First-principles data

r2SCAN+rVV10//rev-vdW-DF2 gives the reaction Zn(C2H5)* + H* → Zn* + C2H6* on Mo(110) (remark: the same calculation in rev-vdW-DF2 missed its lab check; only an estimate, as no saddle converged) an Ea relative to separately adsorbed reactants of 0.96 eV.
RPBE//rev-vdW-DF2 predicts that the reaction cyclo[C(CC)CCC(CH)CHCH]* + O* → cyclo[C(C)CCC(CC)CHCH]* + OH* on Ru(10-15) has an Ea relative to separately adsorbed reactants of 1.75 eV.